{"formula": "alpha-quartz SiO2", "sg": "P3221, #154", "case": "Cd substitutional on Si", "xc": "DD-RSH-CAM", "E(-1/-2) - E_VBM [eV]": 5.65, "E_CBM - E(-1/-2) [eV]": 5.29}
{"formula": "CuBSeS", "sg": "Cc, #9", "case": "H at an interstitial site", "xc": "r2SCAN with HSE06 band edges", "E(+1/-1) - E_VBM [eV]": 0.70, "E_CBM - E(+1/-1) [eV]": 1.68}
{"formula": "Zn3P2S8", "sg": "P-4n2", "case": "interstitial S", "xc": "HSE06", "E(+2/0) - E_VBM [eV]": 0.55, "E_CBM - E(+2/0) [eV]": 2.91, "E(0/-2) - E_VBM [eV]": 2.74, "E_CBM - E(0/-2) [eV]": 0.72}
{"formula": "CaAgScS3", "sg": "P21/m, #11", "case": "Li substitutional on Ca", "xc": "r2SCAN with HSE06 band edges", "E(0/-1) - E_VBM [eV]": 0.02, "E_CBM - E(0/-1) [eV]": 1.54}
{"formula": "ordered CdTe0.5Se0.5", "sg": "P-4m2, #115", "case": "In substitutional on Cd", "xc": "HSE06", "E(+1/0) - E_VBM [eV]": 1.34, "E_CBM - E(+1/0) [eV]": 0.01}
{"formula": "ordered Mg0.8Hg0.2S", "sg": "R3m, #160", "case": "antisite S on the Hg sublattice", "xc": "HSE06", "remark": "further charges may be stable", "E(+2/+1) - E_VBM [eV]": 0.25, "E_CBM - E(+2/+1) [eV]": 2.04, "E(+1/0) - E_VBM [eV]": 0.65, "E_CBM - E(+1/0) [eV]": 1.64, "E(0/-2) - E_VBM [eV]": 1.52, "E_CBM - E(0/-2) [eV]": 0.77}
{"formula": "beta-CdP2", "sg": "P43212", "case": "N on P's site, site 8b at 0.02 0.02 0.63", "xc": "HSE06", "E(+1/0) - E_VBM [eV]": 0.06, "E_CBM - E(+1/0) [eV]": 2.09}
{"formula": "SiSe2", "sg": "I4/mcm, #140", "case": "As substitutional on Se", "xc": "r2SCAN+rVV10 with HSE06 band edges", "E(0/-1) - E_VBM [eV]": 1.56, "E_CBM - E(0/-1) [eV]": 0.94}
{"formula": "pyrochlore Tm2Ti2O7", "case": "Al substitutional on Ti", "xc": "r2SCAN with HSE06 band edges", "remark": "further charges may be stable; 4f levels left out", "E(+2/-1) - E_VBM [eV]": 0.90, "E_CBM - E(+2/-1) [eV]": 3.52}
{"formula": "molybdenite (MoS2)", "sg": "P63/mmc, #194", "case": "Zn substitutional on Mo", "xc": "HSE06", "remark": "further charges may be stable", "E(0/-1) - E_VBM [eV]": 0.28, "E_CBM - E(0/-1) [eV]": 1.18, "E(-1/-2) - E_VBM [eV]": 1.15, "E_CBM - E(-1/-2) [eV]": 0.30}
{"formula": "NaPr(SeO4)2", "sg": "P-1", "case": "N on O's site, site 2i at 0.27 0.8 0.98", "xc": "r2SCAN with HSE06 band edges", "remark": "further charges may be stable; 4f levels left out", "E(+1/0) - E_VBM [eV]": 2.97, "E_CBM - E(+1/0) [eV]": 2.81, "E(0/-1) - E_VBM [eV]": 3.71, "E_CBM - E(0/-1) [eV]": 2.07}
{"formula": "Zn4O(AsO4)2", "sg": "P21/c", "case": "N on O's site, site 4e at 0.28 0.18 0.15", "xc": "r2SCAN with HSE06 band edges", "E(+1/0) - E_VBM [eV]": 0.99, "E_CBM - E(+1/0) [eV]": 2.81, "E(0/-1) - E_VBM [eV]": 1.47, "E_CBM - E(0/-1) [eV]": 2.33}
{"formula": "Zn2TaN3", "sg": "Cmc21, #36", "case": "antisite Zn on the N sublattice, Wyckoff position 4a (0, 0.35, 0.86)", "xc": "DD-RSH-CAM", "remark": "further charges may be stable", "E(0/-1) - E_VBM [eV]": 2.97, "E_CBM - E(0/-1) [eV]": 1.07, "E(-1/-2) - E_VBM [eV]": 3.85, "E_CBM - E(-1/-2) [eV]": 0.20}
{"formula": "La6WO12", "sg": "R-3, #148", "case": "O self-interstitial", "xc": "HSE06", "E(+2/0) - E_VBM [eV]": 1.02, "E_CBM - E(+2/0) [eV]": 3.55, "E(0/-2) - E_VBM [eV]": 1.96, "E_CBM - E(0/-2) [eV]": 2.61}
{"formula": "CaMgP2O7", "sg": "P-1", "case": "Li on Mg's site", "xc": "HSE06", "remark": "further charges may be stable", "E(0/-1) - E_VBM [eV]": 0.77, "E_CBM - E(0/-1) [eV]": 6.45}
{"formula": "monoclinic ZrO2", "case": "Ta substitutional on Zr next to a Sr substitutional on Zr", "xc": "HSE06", "remark": "the host may rearrange around Sr_Zr–Ta_Zr(+1)", "E(+1/-1) - E_VBM [eV]": 1.06, "E_CBM - E(+1/-1) [eV]": 4.14}
{"formula": "Sr3WO6", "sg": "R-3", "case": "interstitial H", "xc": "DD-RSH-CAM", "E(+1/0) - E_VBM [eV]": 4.78, "E_CBM - E(+1/0) [eV]": 1.58, "E(0/-1) - E_VBM [eV]": 5.31, "E_CBM - E(0/-1) [eV]": 1.06}
{"formula": "baddeleyite-type HfO2", "case": "F substitutional on O next to a Ba substitutional on Hf", "xc": "PBE0", "remark": "the host may rearrange around Ba_Hf–F_O(+1)", "E(+1/-1) - E_VBM [eV]": 1.76}
{"formula": "BaSi7N10", "sg": "Pc", "case": "N vacancy, site 2a at 0.22 0.16 0.34", "xc": "DD-RSH-CAM", "remark": "further charges may be stable", "E(-1/-2) - E_VBM [eV]": 5.54, "E_CBM - E(-1/-2) [eV]": 0.77, "E(-2/-3) - E_VBM [eV]": 5.56, "E_CBM - E(-2/-3) [eV]": 0.75}
{"formula": "Sc2(CN2)3", "sg": "R-3c", "case": "O on N's site", "xc": "HSE06", "E(+1/-1) - E_VBM [eV]": 3.30, "E_CBM - E(+1/-1) [eV]": 1.37}
{"formula": "ordered Mg0.25Zn0.75O", "sg": "Cm, #8", "case": "N substitutional on O, Wyckoff position 2a (0.31, 0, 0.3)", "xc": "r2SCAN with HSE06 band edges", "E(+1/0) - E_VBM [eV]": 0.89, "E_CBM - E(+1/0) [eV]": 2.19, "E(0/-1) - E_VBM [eV]": 1.83, "E_CBM - E(0/-1) [eV]": 1.24}
{"formula": "Y3ScO6", "sg": "Ia-3, #206", "case": "O-site vacancy", "xc": "r2SCAN with HSE06 band edges", "E(-1/-2) - E_VBM [eV]": 5.31, "E_CBM - E(-1/-2) [eV]": 0.06}
{"formula": "Bi2O2S", "sg": "I4/mmm, #139", "case": "S-site vacancy", "xc": "DD-RSH-CAM", "remark": "further charges may be stable; By its imaginary polar vibration the perfect crystal would distort at 0 K, and these numbers are for the undistorted form", "E(+2/+1) - E_VBM [eV]": 1.52, "E_CBM - E(+2/+1) [eV]": 0.00, "E(+1/0) - E_VBM [eV]": 1.52, "E_CBM - E(+1/0) [eV]": 0.00}
{"formula": "double perovskite Ba2YTaO6", "sg": "Fm-3m, #225", "case": "Ta-site vacancy", "xc": "r2SCAN with HSE06 band edges", "remark": "The perfect crystal gains by a distortion that a defect or a carrier set off in another calculation, so it is probably unstable at 0 K, and these numbers are for the undistorted form", "E(+3/+2) - E_VBM [eV]": 1.24, "E_CBM - E(+3/+2) [eV]": 3.72, "E(+2/-1) - E_VBM [eV]": 1.51, "E_CBM - E(+2/-1) [eV]": 3.45, "E(-4/-5) - E_VBM [eV]": 2.13, "E_CBM - E(-4/-5) [eV]": 2.83}